## RuMoZr2 (space group Fm-3m)
r2SCAN+rVV10+SOC results
mean atomic volume: 17.7 Å³/atom

## Ba3Pt2AuAs3 (space group R32)
r²SCAN results
mean atomic volume: 26.6 Å³/atom

## In3B2As4Sb (space group R3m)
r²SCAN results
mean atomic volume: 23.6 Å³/atom

## InIrHfMg (space group F-43m)
GGA-PBEsol results
mean atomic volume: 17.4 Å³/atom